Calculated properties

We ran PBE0@PBE on a (110) slab of magnesium tungstate (MgWO₄) (I4₁/amd) (9.5-Å-thick slab) and found that its electron affinity is 2.5 eV.
When the InGaAlP₃ (112̄0) surface (P3m1) (7.9-Å-thick slab) is calculated with r²SCAN, the electron affinity is 4.1 eV.